Simulation summary

Formula, Symmetry, measured, Theory, Remark, Result
orthorhombic Y2WO6, "P212121, No. 19", -, r²SCAN, -, "r2SCAN phonon thermal conductivity in the a direction at room temperature from Boltzmann transport theory 3.39 W/m-K; BTE-calculated b-direction phonon thermal conductivity κph at room temperature in r2SCAN 3.31 W/m-K; lattice thermal conductivity κL in the c direction at room temperature from the phonon BTE with the r2SCAN functional 3.34 W/m-K; cutoff MFP giving half of the total lattice thermal conductivity at room temperature by the BTE with the r2SCAN meta-GGA 48.0 nm; isotope-pure κph at room temperature, averaged over directions (BTE, r2SCAN) 3.36 W/m-K; proportion of heat-carrying phonon scattering due to four-phonon interactions in an r2SCAN BTE calculation at room temperature 3.5 %"
tetragonal ZrSiO4, "I41/amd, No. 141", "thermal conductivity 0.0401 W/(cm K), or 4.01 W/(m K) (zircon, single crystal, in the basal plane, 318.7 K, natural crystal with some impurity), thermal conductivity 4.05 W/(m K) (zircon, single crystal, along c, 311 K, natural mineral, high vacuum apparatus)", r²SCAN, -, "r2SCAN phonon thermal conductivity in the a direction at room temperature from Boltzmann transport theory 20.20 W/m-K; BTE-calculated b-direction phonon thermal conductivity κph at room temperature in r2SCAN 20.20 W/m-K; lattice thermal conductivity κL in the c direction at room temperature from the phonon BTE with the r2SCAN functional 24.16 W/m-K; cutoff MFP giving half of the total lattice thermal conductivity at room temperature by the BTE with the r2SCAN meta-GGA 54.7 nm; isotope-pure κph at room temperature, averaged over directions (BTE, r2SCAN) 21.94 W/m-K; proportion of heat-carrying phonon scattering due to four-phonon interactions in an r2SCAN BTE calculation at room temperature 4.0 %"
trirutile-type Bi2MgO6, -, -, r²SCAN, -, "r2SCAN phonon thermal conductivity in the a direction at room temperature from Boltzmann transport theory 13.26 W/m-K; BTE-calculated b-direction phonon thermal conductivity κph at room temperature in r2SCAN 13.26 W/m-K; lattice thermal conductivity κL in the c direction at room temperature from the phonon BTE with the r2SCAN functional 13.79 W/m-K; cutoff MFP giving half of the total lattice thermal conductivity at room temperature by the BTE with the r2SCAN meta-GGA 73.9 nm; isotope-pure κph at room temperature, averaged over directions (BTE, r2SCAN) 13.48 W/m-K; proportion of heat-carrying phonon scattering due to four-phonon interactions in an r2SCAN BTE calculation at room temperature 4.9 %"
trigonal BaCa2P2, "P-3m1, No. 164", -, r2SCAN+rVV10, -, "r2SCAN phonon thermal conductivity in the a direction at room temperature from Boltzmann transport theory 4.54 W/m-K; BTE-calculated b-direction phonon thermal conductivity κph at room temperature in r2SCAN 4.54 W/m-K; lattice thermal conductivity κL in the c direction at room temperature from the phonon BTE with the r2SCAN functional 3.55 W/m-K; cutoff MFP giving half of the total lattice thermal conductivity at room temperature by the BTE with the r2SCAN meta-GGA 46.1 nm; isotope-pure κph at room temperature, averaged over directions (BTE, r2SCAN) 4.24 W/m-K; proportion of heat-carrying phonon scattering due to four-phonon interactions in an r2SCAN BTE calculation at room temperature 6.7 %"
triclinic AgAuAs2Te2, "P-1, No. 2", -, r2SCAN+rVV10, -, "r2SCAN phonon thermal conductivity in the a direction at room temperature from Boltzmann transport theory 2.72 W/m-K; BTE-calculated b-direction phonon thermal conductivity κph at room temperature in r2SCAN 1.36 W/m-K; lattice thermal conductivity κL in the c direction at room temperature from the phonon BTE with the r2SCAN functional 2.49 W/m-K; cutoff MFP giving half of the total lattice thermal conductivity at room temperature by the BTE with the r2SCAN meta-GGA 35.7 nm; isotope-pure κph at room temperature, averaged over directions (BTE, r2SCAN) 2.30 W/m-K; proportion of heat-carrying phonon scattering due to four-phonon interactions in an r2SCAN BTE calculation at room temperature 15.3 %"
Cu2Al2Te3Se, C2, -, r2SCAN+rVV10, -, "r2SCAN phonon thermal conductivity in the a direction at room temperature from Boltzmann transport theory 8.67 W/m-K; BTE-calculated b-direction phonon thermal conductivity κph at room temperature in r2SCAN 8.04 W/m-K; lattice thermal conductivity κL in the c direction at room temperature from the phonon BTE with the r2SCAN functional 8.52 W/m-K; cutoff MFP giving half of the total lattice thermal conductivity at room temperature by the BTE with the r2SCAN meta-GGA 151.3 nm; isotope-pure κph at room temperature, averaged over directions (BTE, r2SCAN) 8.59 W/m-K; proportion of heat-carrying phonon scattering due to four-phonon interactions in an r2SCAN BTE calculation at room temperature 14.6 %"
monoclinic InAl2Sb3, "Cc, No. 9", -, r2SCAN+rVV10, -, "r2SCAN phonon thermal conductivity in the a direction at room temperature from Boltzmann transport theory 16.32 W/m-K; BTE-calculated b-direction phonon thermal conductivity κph at room temperature in r2SCAN 14.86 W/m-K; lattice thermal conductivity κL in the c direction at room temperature from the phonon BTE with the r2SCAN functional 15.21 W/m-K; cutoff MFP giving half of the total lattice thermal conductivity at room temperature by the BTE with the r2SCAN meta-GGA 545.6 nm; isotope-pure κph at room temperature, averaged over directions (BTE, r2SCAN) 15.77 W/m-K; proportion of heat-carrying phonon scattering due to four-phonon interactions in an r2SCAN BTE calculation at room temperature 13.0 %"
LiZr2RhIrCuSn2, P3m1, -, r2SCAN+rVV10, "without scattering by electrons; metallic, and in good metals electrons carry most of the heat; the lattice part leaves out scattering by electrons, so may be too high", "r2SCAN phonon thermal conductivity in the a direction at room temperature from Boltzmann transport theory 2.06 W/m-K; BTE-calculated b-direction phonon thermal conductivity κph at room temperature in r2SCAN 2.06 W/m-K; lattice thermal conductivity κL in the c direction at room temperature from the phonon BTE with the r2SCAN functional 1.81 W/m-K; isotope-pure κph at room temperature, averaged over directions (BTE, r2SCAN) 1.99 W/m-K; largest principal value of the r2SCAN BTE lattice thermal conductivity tensor at room temperature 2.06 W/m-K"
orthorhombic BeGeP2, "Pna21, No. 33", -, r²SCAN, -, "r2SCAN phonon thermal conductivity in the a direction at room temperature from Boltzmann transport theory 52.95 W/m-K; BTE-calculated b-direction phonon thermal conductivity κph at room temperature in r2SCAN 53.48 W/m-K; lattice thermal conductivity κL in the c direction at room temperature from the phonon BTE with the r2SCAN functional 53.11 W/m-K; cutoff MFP giving half of the total lattice thermal conductivity at room temperature by the BTE with the r2SCAN meta-GGA 483.3 nm; isotope-pure κph at room temperature, averaged over directions (BTE, r2SCAN) 63.23 W/m-K; proportion of heat-carrying phonon scattering due to four-phonon interactions in an r2SCAN BTE calculation at room temperature 4.7 %"
orthorhombic ordered Mg0.5Cd0.5Sb2, "C2221, No. 20", -, r2SCAN+rVV10, -, "r2SCAN phonon thermal conductivity in the a direction at room temperature from Boltzmann transport theory 1.03 W/m-K; BTE-calculated b-direction phonon thermal conductivity κph at room temperature in r2SCAN 1.16 W/m-K; lattice thermal conductivity κL in the c direction at room temperature from the phonon BTE with the r2SCAN functional 1.25 W/m-K; cutoff MFP giving half of the total lattice thermal conductivity at room temperature by the BTE with the r2SCAN meta-GGA 57.9 nm; isotope-pure κph at room temperature, averaged over directions (BTE, r2SCAN) 1.15 W/m-K; proportion of heat-carrying phonon scattering due to four-phonon interactions in an r2SCAN BTE calculation at room temperature 14.2 %"
orthorhombic ordered Sn0.25Ge0.75O2, "Immm, No. 71", -, r²SCAN, -, "r2SCAN phonon thermal conductivity in the a direction at room temperature from Boltzmann transport theory 29.41 W/m-K; BTE-calculated b-direction phonon thermal conductivity κph at room temperature in r2SCAN 22.93 W/m-K; lattice thermal conductivity κL in the c direction at room temperature from the phonon BTE with the r2SCAN functional 15.65 W/m-K; cutoff MFP giving half of the total lattice thermal conductivity at room temperature by the BTE with the r2SCAN meta-GGA 47.3 nm; isotope-pure κph at room temperature, averaged over directions (BTE, r2SCAN) 23.51 W/m-K; proportion of heat-carrying phonon scattering due to four-phonon interactions in an r2SCAN BTE calculation at room temperature 4.0 %"
hexagonal ZnO, "P63mc, No. 186", "ZnO (wurtzite, P63mc): thermal conductivity 60 W/(m K) (in the basal plane), thermal conductivity 69 W/(m K) (along c)", r²SCAN, -, "r2SCAN phonon thermal conductivity in the a direction at room temperature from Boltzmann transport theory 37.39 W/m-K; BTE-calculated b-direction phonon thermal conductivity κph at room temperature in r2SCAN 37.39 W/m-K; lattice thermal conductivity κL in the c direction at room temperature from the phonon BTE with the r2SCAN functional 36.90 W/m-K; cutoff MFP giving half of the total lattice thermal conductivity at room temperature by the BTE with the r2SCAN meta-GGA 98.3 nm; isotope-pure κph at room temperature, averaged over directions (BTE, r2SCAN) 41.03 W/m-K; proportion of heat-carrying phonon scattering due to four-phonon interactions in an r2SCAN BTE calculation at room temperature 13.0 %"